Computed values

[HSE06] Cu2CoSiSe4 (No. 31) (remark: not the ground state): largest spin moment on one atom = 2.462 μB
[PET-OMAD-S (machine-learned potential)] ordered InP0.25As0.25Sb0.5 (No. 39): shear modulus (Hill average) = 21.63 GPa, Young's modulus (Hill average) = 56.49 GPa, highest zone-centre vibration of the computed cell = 294.5 cm⁻¹, energy relative to the I-42m order = -10.17 meV/atom, Poisson's ratio (Hill average) = 0.305, Vickers hardness (empirical estimate) = 3.267 GPa
[SevenNet-l3i5 (machine-learned potential)] PtRhNiAl3 (No. 99), -2.4% axial strain in the [110] direction: energy relative to the unstrained cell = 1.743 meV/atom, uniaxial stress, positive in tension = -1.701 GPa
[r2SCAN+D3(BJ)] Ag2SbInTe4 (No. 5) (remark: doubtful: it includes the strain energy of another functional's geometry): energy of formation = -0.10 eV/atom
[HSE06] FePdPtAu5 (Pmm2) (remark: not the ground state): volume = 16.5 Å³/atom
[PET-MAD-S 1.6+D3(BJ) (machine-learned potential)] SnGeS2Se2 (Cm), +1% biaxial strain in the (100) plane: energy relative to the unstrained cell = 2.195 meV/atom, mean in-plane stress, positive in tension = 1.524 GPa
[TASK] V2MoS4Se2 (No. 187): net moment = 0.22 μB/atom
[HSE06] ordered Cs0.5Rb0.5BrI2 (No. 166): volume = 46.6 Å³/atom
[PBEsol] RbIF (I4/mmm): elastic constant C33 = 68.56 GPa, elastic constant C44 = 1.66 GPa
[PBEsol] GeSi2O6 (No. 21): mean electron mass = 0.54 m_e
[r2SCAN] W2Mo2NbCrC6 (Cm), -3.6% biaxial strain in the (001) plane, other dimensions held (remark: doubtful): energy relative to the unstrained cell = 80.99 meV/atom
[r2SCAN+rVV10] Ni2Te (Cmcm): volume = 17.3 Å³/atom
[HSE06] ordered K0.5Rb2.5AgBr2 (No. 12): calculated smallest direct gap = 2.307 eV
[HSE06] ZrRhGa (No. 187): energy of formation = -0.90 eV/atom
[vdW-DF2] Ti12CO3N2 (No. 35), at 10 gigapascals: calculated band gap = 0.00 eV
[WC] SrCuO2 (No. 63): volume = 14.2 Å³/atom
[r2SCAN+rVV10] Hf2TaS2Se4 (No. 156), -1.6% axial strain in the [0001] direction: mean transverse strain = 0.063 %
[DSH] Kr (No. 194): calculated smallest direct gap = 12.47 eV; vs measured: Kr (solid, Fm-3m): band gap 11.6 eV (single crystal)
[RPA@PBEsol] OsRhPtNi (No. 47) (remark: doubtful: it includes the strain energy of another functional's geometry): energy of formation = 0.17 eV/atom
[PBEsol] RaCaScPO6 (No. 216): volume = 11.6 Å³/atom
[HSE06] SrWAs3 (C2/m): density of states within about 0.2 eV of the Fermi level = 0.270 states/eV per atom
[HSE06] Hf6CoSe2 (No. 189): elastic constant C33 = 240.1 GPa, elastic constant C44 = 97.51 GPa, Poisson's ratio (Hill average) = 0.255, longitudinal speed of sound in a polycrystal = 4.420 km/s, transverse speed of sound in a polycrystal = 2.535 km/s, elastic Debye temperature = 316.3 K
[HSE06] Cs2HgTe2 (No. 12): calculated band gap = 2.25 eV
[Stillinger-Weber (force field)] ordered HgS0.5Te0.5 (No. 160): volume = 29.0 Å³/atom
[PET-OMat-S (machine-learned potential)] LaEuTi2O6 (No. 123): volume = 12.3 Å³/atom
[HSE06] MgBe3Se4 (No. 215), (001) plane strained biaxially by +3%, remaining dimensions unchanged: calculated smallest direct gap = 3.576 eV, hole mass (harmonic mean over directions) = 0.478 m_e, energy relative to the unstrained cell = 16.29 meV/atom, mean in-plane stress, positive in tension = 4.295 GPa
[PBEsol] CuInSe2 (No. 166), (0001) plane strained biaxially by +3%, remaining dimensions unchanged: density of states within about 0.2 eV of the Fermi level = 0.543 states/eV per atom, mean Fermi velocity = 4.526 10⁵ m/s, energy relative to the unstrained cell = 18.93 meV/atom, mean in-plane stress, positive in tension = 4.739 GPa
[BEEF-vdW] Co5Al (No. 38), ferromagnetic: net moment = 1.14 μB/atom
[SevenNet-0 (machine-learned potential)] ordered IrSnSe0.5S0.5 (No. 7), (010) plane strained biaxially by +2.4%, remaining dimensions unchanged: energy relative to the unstrained cell = 16.17 meV/atom, mean in-plane stress, positive in tension = 5.112 GPa
[LDA] TlTeS (P21/c) (remark: doubtful: it includes the strain energy of another functional's geometry): energy of formation = -0.12 eV/atom
[r2SCAN] Rb2GeBr3Cl2I (No. 1) (remark: doubtful: it includes the strain energy of another functional's geometry): energy of formation = -1.38 eV/atom
[r2SCAN] BaSrHgGe (No. 131): density = 6.415 g/cm³, mean distance to the nearest neighbour = 3.473 Å